First-principles data

PET-MAD-S 1.6 (machine-learned potential) predicts that AgHg2InS4 (space group I-42m) has a second-order elastic constant C44 of 17.59 GPa, a VRH Poisson's ratio of 0.403, a longitudinal wave speed c_L in a polycrystal of 3.356 km s⁻¹, a shear sound speed (polycrystalline) of 1.351 km s⁻¹ and a Debye characteristic temperature from elastic data of 155.1 K.
MACE-MPA-0 (machine-learned potential) gives Sn2Ge3C (space group P3m1) a second-order elastic constant C44 of 21.30 GPa, a VRH Poisson's ratio of 0.336, a Vickers hardness H_V from an empirical formula of 3.451 GPa, a longitudinal wave speed c_L in a polycrystal of 4.023 km s⁻¹, a shear sound speed (polycrystalline) of 2.002 km s⁻¹ and a Debye characteristic temperature from elastic data of 236.3 K.
PBEsol predicts that Cs2MgI4 (space group I4/mmm) has a second-order elastic constant C44 of 2.34 GPa, a VRH Poisson's ratio of 0.326, a longitudinal wave speed c_L in a polycrystal of 2.199 km s⁻¹, a shear sound speed (polycrystalline) of 1.117 km s⁻¹ and a Debye characteristic temperature from elastic data of 105.0 K.
PET-MAD-S 1.6 (machine-learned potential) gives Li2PbF6 (space group P-31m) a second-order elastic constant C44 of 48.25 GPa, a VRH Poisson's ratio of 0.250, a longitudinal wave speed c_L in a polycrystal of 4.476 km s⁻¹, a shear sound speed (polycrystalline) of 2.584 km s⁻¹ and a Debye characteristic temperature from elastic data of 380.7 K.
PET-OMat-S (machine-learned potential) gives LaTiIr2Ga (space group I-4m2) a second-order elastic constant C44 of 16.51 GPa, a VRH Poisson's ratio of 0.419, a longitudinal wave speed c_L in a polycrystal of 3.840 km s⁻¹, a shear sound speed (polycrystalline) of 1.430 km s⁻¹ and a Debye characteristic temperature from elastic data of 179.3 K.
SevenNet-0 (machine-learned potential) gives CaRu2O6 (space group P-31m) a second-order elastic constant C44 of 28.28 GPa, a VRH Poisson's ratio of 0.370, a longitudinal wave speed c_L in a polycrystal of 5.198 km s⁻¹, a shear sound speed (polycrystalline) of 2.361 km s⁻¹ and a Debye characteristic temperature from elastic data of 336.1 K.
PET-OMat-S+D3(BJ) (machine-learned potential) gives SrThCl6 (space group R-3) a second-order elastic constant C44 of 10.33 GPa, a VRH Poisson's ratio of 0.313, a longitudinal wave speed c_L in a polycrystal of 2.724 km s⁻¹, a shear sound speed (polycrystalline) of 1.420 km s⁻¹ and a Debye characteristic temperature from elastic data of 150.2 K.
PET-OMat-S (machine-learned potential) gives ordered Hf2.5Ti0.5Rh2 (space group P4/mmm) a second-order elastic constant C44 of 55.46 GPa, a VRH Poisson's ratio of 0.409, a longitudinal wave speed c_L in a polycrystal of 3.933 km s⁻¹, a shear sound speed (polycrystalline) of 1.543 km s⁻¹ and a Debye characteristic temperature from elastic data of 199.2 K.
PET-OMat-S+D3(BJ) (machine-learned potential) predicts that Rb2AgRhCl6 (space group P-3m1) has a second-order elastic constant C44 of 0.46 GPa and a VRH Poisson's ratio of 0.370.
MACE-MPA-0 (machine-learned potential) gives HfNiAuAl (space group P-3m1) a second-order elastic constant C44 of 66.79 GPa, a VRH Poisson's ratio of 0.323, a longitudinal wave speed c_L in a polycrystal of 4.531 km s⁻¹, a shear sound speed (polycrystalline) of 2.316 km s⁻¹ and a Debye characteristic temperature from elastic data of 303.9 K.
HSE06 gives RbAgCdSe2 (space group I-4m2) a second-order elastic constant C44 of 6.13 GPa, a VRH Poisson's ratio of 0.310, a longitudinal wave speed c_L in a polycrystal of 2.638 km s⁻¹, a shear sound speed (polycrystalline) of 1.383 km s⁻¹ and a Debye characteristic temperature from elastic data of 151.2 K.
PET-MAD-S 1.6 (machine-learned potential) gives Ca2Pd2Bi (space group P4/mbm) (remark: doubtful: it relaxed to a cell whose proportions differ from the given one's by over 8%) a second-order elastic constant C44 of 28.97 GPa, a VRH Poisson's ratio of 0.336, a longitudinal wave speed c_L in a polycrystal of 3.521 km s⁻¹, a shear sound speed (polycrystalline) of 1.751 km s⁻¹ and a Debye characteristic temperature from elastic data of 204.8 K.
PET-OMat-S (machine-learned potential) predicts that BaRh3Zn2 (space group P6/mmm) has a second-order elastic constant C44 of 48.90 GPa, a VRH Poisson's ratio of 0.308, a longitudinal wave speed c_L in a polycrystal of 4.397 km s⁻¹, a shear sound speed (polycrystalline) of 2.315 km s⁻¹ and a Debye characteristic temperature from elastic data of 290.5 K.
PET-OMAD-S (machine-learned potential) gives hexagonal perovskite BaNiO3 a second-order elastic constant C44 of 1.09 GPa and a VRH Poisson's ratio of 0.394.
SevenNet-0 (machine-learned potential) predicts that Ga5Al2Sb7 (space group I-4m2) has a second-order elastic constant C44 of 18.91 GPa, a VRH Poisson's ratio of 0.331 and a Vickers hardness H_V from an empirical formula of 2.494 GPa.
PET-MAD-S 1.6 (machine-learned potential) predicts that Rb2NaLiTe2 (space group P-4m2) has a second-order elastic constant C44 of 9.03 GPa, a VRH Poisson's ratio of 0.270, a longitudinal wave speed c_L in a polycrystal of 3.008 km s⁻¹, a shear sound speed (polycrystalline) of 1.689 km s⁻¹ and a Debye characteristic temperature from elastic data of 171.4 K.
PET-MAD-S 1.6 (machine-learned potential) predicts that V8Mo (space group I4/mmm) has a second-order elastic constant C44 of 27.39 GPa, a VRH Poisson's ratio of 0.377, a longitudinal wave speed c_L in a polycrystal of 5.298 km s⁻¹, a shear sound speed (polycrystalline) of 2.355 km s⁻¹ and a Debye characteristic temperature from elastic data of 330.2 K.
PET-OMat-S (machine-learned potential) gives Sr2Cu (space group I4/mcm) a second-order elastic constant C44 of 5.74 GPa, a VRH Poisson's ratio of 0.301, a longitudinal wave speed c_L in a polycrystal of 2.949 km s⁻¹, a shear sound speed (polycrystalline) of 1.574 km s⁻¹ and a Debye characteristic temperature from elastic data of 159.5 K.
PET-OMat-S (machine-learned potential) gives La2PtAs2 (space group P6_3/mmc) a second-order elastic constant C44 of 39.62 GPa, a VRH Poisson's ratio of 0.305, a longitudinal wave speed c_L in a polycrystal of 4.064 km s⁻¹, a shear sound speed (polycrystalline) of 2.151 km s⁻¹ and a Debye characteristic temperature from elastic data of 243.1 K.
PBEsol predicts that Ba2AuP (space group Fm-3m) has a second-order elastic constant C44 of 22.00 GPa, a VRH Poisson's ratio of 0.260, a longitudinal wave speed c_L in a polycrystal of 3.267 km s⁻¹, a shear sound speed (polycrystalline) of 1.859 km s⁻¹ and a Debye characteristic temperature from elastic data of 200.4 K.
PET-OMat-S (machine-learned potential) predicts that AgCuIn2Te4 (space group I-42m) has a second-order elastic constant C44 of 22.21 GPa, a highest Γ-point phonon frequency of the simulation cell of 164.3 cm-1, a VRH Poisson's ratio of 0.329, a longitudinal wave speed c_L in a polycrystal of 3.245 km s⁻¹, a shear sound speed (polycrystalline) of 1.639 km s⁻¹ and a Debye characteristic temperature from elastic data of 170.5 K.
rVV10 predicts that InGeTe3 (space group R-3) has a second-order elastic constant C44 of 7.61 GPa and a VRH Poisson's ratio of 0.299.
PET-OMAD-S (machine-learned potential) predicts that Ta2NbSi2 (space group P4/mbm) has a second-order elastic constant C44 of 120.3 GPa, a VRH Poisson's ratio of 0.264, a longitudinal wave speed c_L in a polycrystal of 5.546 km s⁻¹, a shear sound speed (polycrystalline) of 3.140 km s⁻¹ and a Debye characteristic temperature from elastic data of 416.9 K.
SevenNet-0 (machine-learned potential) gives Mg5CdSSe5 (space group P31m) a second-order elastic constant C44 of 14.69 GPa, a highest Γ-point phonon frequency of the simulation cell of 294.5 cm-1, a mixing energy relative to Cd6SSe5 and Mg6SSe5 in the P31m structure of 1.238 meV/atom, a VRH Poisson's ratio of 0.339, a longitudinal wave speed c_L in a polycrystal of 4.465 km s⁻¹ and a shear sound speed (polycrystalline) of 2.202 km s⁻¹.